monoclinic ordered PbS0.5Se0.5 [Pm, no. 6], arsenic substitutional on selenium (AsSe), x_As = 12.5%
functional: GGA-PBE
cell parameter a: 4.330 Å
b: 4.311 Å
c-axis lattice parameter: 6.113 Å
average distance from the impurity site to the 6 nearest atoms: 3.007 Å
relative change in mean atomic volume: -0.970 %

cubic ordered Ta0.5Nb0.5Co2 [F-43m, no. 216], molybdenum substitutional on tantalum (MoTa), substituted fraction x = 1/4
functional: GGA-PBEsol
cell parameter a: 6.624 Å
average distance from the impurity site to the 16 nearest atoms: 2.758 Å
relative change in mean atomic volume: -0.579 %

tetragonal ordered Si0.5Sn0.5 [I-4m2, no. 119], gallium substitutional on tin (GaSn) (next to 2 Si and 2 Sn), x_Ga = 6.67%
functional: GGA-PBEsol
cell parameter a: 4.158 Å
c-axis lattice parameter: 18.22 Å
average distance from the impurity site to the 4 nearest atoms: 2.513 Å
relative change in mean atomic volume: -1.530 %

tetragonal TiTaNbC3 [I4mm, no. 107], zirconium substitutional on tantalum (ZrTa), substituted fraction x = 1/5
functional: LDA
cell parameter a: 3.111 Å
c-axis lattice parameter: 13.16 Å
average distance from the impurity site to the 6 nearest atoms: 2.245 Å
relative change in mean atomic volume: 1.018 %